Calculated properties

Compound, Symmetry, System, Functional, Remark, K_0 [GPa]
lithium barium silver arsenide (LiBa2AgAs2), No. 187, -, N12, -, 42
Ti-Pd-Ni compound TiPdNi4, No. 216, -, EAM (force field), -, 152
CsNa2AsSe4, No. 121, -, GGA-PBEsol, -, 19
uranium germanide (UGe3), No. 221, -, GGA-PBEsol, -, 125
Sc5Ru4In, P4/mmm, -, GGA-PBEsol, -, 123
Mg-Zr-Ag compound Mg4ZrAg5, No. 123, -, SevenNet-0 (machine-learned potential), -, 67
SrWF6, C2/m, -, PET-MAD-S 1.6 (machine-learned potential), doubtful: it relaxed to a cell whose proportions differ from the given one's by over 8%, 57
Nb-Pd compound Nb2Pd, No. 69, -, r²SCAN, -, 193
ZrAg3, Pm-3m, -, GGA-PBEsol, -, 114
rubidium mercury tin selenide (Rb2HgSnSe4), No. 121, on the lattice of K2HgSnSe4, SevenNet-l3i5 (machine-learned potential), -, 22
LuHfZr2N4, P2/m, -, r²SCAN, -, 248
Pt-Ni-Ag compound Pt2NiAg3, No. 12, -, EAM (force field), -, 173
Ti-Mn-Ir-Cu compound TiMnIrCu, No. 131, -, PET-OMat-S (machine-learned potential), -, 161
InGaB2N4, No. 156, -, MACE-MPA-0 (machine-learned potential), -, 218
Mo4Se2TeS5, No. 8, -, r²SCAN+rVV10, -, 43
vanadium oxyphosphate, No. 129, started as P4/n, BEEF-vdW, -, 54
lanthanum yttrium oxide (La2YO2), No. 139, -, PET-OMat-S (machine-learned potential), -, 32
WPt7, Fm-3m, -, r²SCAN, -, 287
lead zinc sulfide (Pb3ZnS4), No. 123, -, PET-MAD-S 1.6 (machine-learned potential), -, 52
Pd-Al compound Pd3Al, No. 221, -, PET-MAD-S 1.6 (machine-learned potential), -, 159
InGa3As3Sb, No. 156, -, GGA-PBEsol, -, 59
cadmium zinc sulfide (Cd2Zn5S7), No. 160, -, Stillinger-Weber (force field), -, 82
CdCoOS, No. 129, -, CHGNet 0.3.0 (machine-learned potential), -, 43
ZnAl2S2TeSe, No. 1, -, SevenNet-l3i5 (machine-learned potential), -, 40